[EV93] anticotunnite Mg2Si(001) surface, 12.0-Å-thick slab: mean density of states in a window of roughly ±0.2 eV centred on E_F = 0.194 states/eV per atom
[DFT-r2SCAN] rhombohedral NiIr(10-10) surface [R-3m], 6.1-Å-thick slab: mean density of states in a window of roughly ±0.2 eV centred on E_F = 1.506 states/eV per atom
[r2SCAN+SOC] monoclinic ReMoS3Se [Cm], freestanding sheet, 1-layer-thick film: mean density of states in a window of roughly ±0.2 eV centred on E_F = 0.520 states/eV per atom
[LDA (VWN)] PtNb, thin film exposing the (100) face, around 9 angstroms thick, outermost niobium swapped out for tantalum: mean density of states in a window of roughly ±0.2 eV centred on E_F = 1.021 states/eV per atom